Computed values

HSE06 at r2SCAN's lattice predicts that silicon replacing germanium neighboring a missing germanium atom in rutile GeO2 (q = -2, point group C1) has an average distance between the defect Si atom and 6 neighboring O atoms of 1.792 Å.